Computed values

| crystal | system | functional | remark | XPS chemical shift of Hf 4f7/2 from the substrate component [eV] | Hf 4f7/2 initial-state shift vs. the substrate line [eV] | Hf 4f7/2 XPS shift due to final-state effects, measured from the substrate's own peak [eV] |
|---|---|---|---|---|---|---|
| (1̄11)-oriented monoclinic HfO₂ after surface hydroxylation (2.3 × 10¹⁴ terminal and 2.3 × 10¹⁴ bridging OH groups/cm²) | surface Hf atom (bonded to 6 O, and to F of the adsorbate; 1.6 Å below the adsorbate-free surface's top heavy atom; one of 2 alike) beside intact adsorbed TaF5, coverage 0.76 per nm² | r²SCAN ΔSCF on r²SCAN+rVV10 geometries | its lab check passed, but had no case like this; partly dissociated, with a bond stretched by over 18%; a bond of the surface opens; less sure for a transition metal in a compound | 0.40 | 0.20 | 0.20 |